Simulation summary

At the MS0 level, YS2 [P-1] shows a V/N of 23.2 A^3/atom.

According to EAM (force field), Al₇Ta₆ [R3̄m] has a V/N of 17.5 A^3/atom.